Computed values

At the DFT-r2SCAN level, the (100) surface of maslovite (PtBiTe) shows a work function of 4.41 eV.
At the DFT-PBEsol level, interstitial F in ScHf4N5 [R-3m] shows an E_bind (single F interstitial) of 0.31 eV, a volume change on inserting one F atom of 11.2 Å^3 and a change in the cell's net magnetic moment due to a single fluorine interstitial of 0.00 Bohr magnetons.
At the DFT-r2SCAN level, Ag16Cd7NiSi8O32 [C2] shows a volume per atom of 13.1 Å3/atom.
According to DFT-r2SCAN, Bi2TlAu2 [I4/mmm, #139] has a magnetic moment of 0.00 Bohr magnetons per atom.